Computed values

crystal; system; theory; remark; result
wurtzite ZnO with 4.17% Be on the cation sublattice; zero stress, single Zn46Be2O48 SQS, homogeneous polarization switching via the nonpolar h-BN-like phase; LDA; "the same calculation in r2SCAN+rVV10 missed its lab check; real films switch at far lower fields"; "forward-switching intrinsic E_c, from the steepest gradient of the energy–polarization path 22.7 MV/cm; ideal coercive field from the steepest point of the switching energy profile, backward 22.6 MV/cm"
gas-phase dissociative ionization e⁻ + Hf(MeCp)(NMe2)3 → Hf(MeCp)(NMe2)2⁺ + NMe2 + 2 e⁻; -; r2SCAN-D4//ωB97X-D3(BJ); not checked against measurements; thermochemical reaction threshold ΔE(0 K) 8.85 eV
CH2CCH2 on Ir(211); -; RPBE//rev-vdW-DF2; the same calculation in rev-vdW-DF2 missed its lab check; "E_ad (negative = bound) -2.08 eV; formation energy relative to CH4(g) and H2(g) 2.76 eV"
intermediate in the aqueous oxidation of the Ge-H bond of GeH(GeH3)(OH)-H (a cluster model of germanium) by HO2⁻; "3 further explicit waters, etchant at 1 mol/L, multistep oxidation; at this point: adduct"; B3LYP-D4/C-PCM; -; length of the Ge–H bond to the leaving group 1.539 Å